Simulation summary

Compound  Space group  System  Method  Result
TiRh2Al3  P4/mmm  -  DFT (r2SCAN)  lowest zone-center optical phonon frequency (negative if imaginary) 117.6 cm-1
rubidium hexachlorotitanate  P-3m1  -  DFT-PBEsol  lowest zone-center optical phonon frequency (negative if imaginary) 48.00 cm-1; orientationally averaged electronic relative permittivity εr,∞ 3.542; mean long-wavelength refractive index 1.882; optical anisotropy Δn (ne − no) -0.012
ZrWGe2Si2  C2/m  -  DFT-PBEsol  lowest zone-center optical phonon frequency (negative if imaginary) 144.8 cm-1; total EPC strength λ 0.323; electronic mean free path ℓ at 300 K 9.989 nm
HfTiSe2Te2  P3m1  +2% biaxial strain in the (0001) plane  r2SCAN+rVV10  lowest zone-center optical phonon frequency (negative if imaginary) 22.27 cm-1
CCl4  I-42m  -  rVV10  lowest zone-center optical phonon frequency (negative if imaginary) 51.83 cm-1
triclinic CaGe2O5  -  +2% biaxial strain in the (100) plane  PET-OMat-S (machine-learned potential)  lowest zone-center optical phonon frequency (negative if imaginary) 82.19 cm-1
HfTiNbAu  P4mm  -  hybrid DFT (HSE06)  lowest zone-center optical phonon frequency (negative if imaginary) 100.2 cm-1
Li5PTe  P4/mmm  -  DFT-PBEsol  lowest zone-center optical phonon frequency (negative if imaginary) 75.07 cm-1; orientationally averaged electronic relative permittivity εr,∞ 6.769; mean long-wavelength refractive index 2.602; optical anisotropy Δn (ne − no) 0.048